r2SCAN molecular dynamics gives the recoil ejection of F from the surface of rearranged form of fluorinated wurtzite ZnO(10-10), with F (25° off-normal (outward) kick at a random open azimuth to the topmost F with 2 F-Zn bonds to the surface, 6.659 eV, one trajectory, 1.34 nm² cell, 0 K) a force pulling the F back (at 7.88 fs) of 2.87 eV/Å, a force pulling the F back (at 15.56 fs) of 2.76 eV/Å, a force pulling the F back (at 26.23 fs) of 1.84 eV/Å, a force pulling the F back (at 39.03 fs) of 0.89 eV/Å, a force pulling the F back (at 53.66 fs) of 0.45 eV/Å and a force pulling the F back (at 71.94 fs) of 0.24 eV/Å.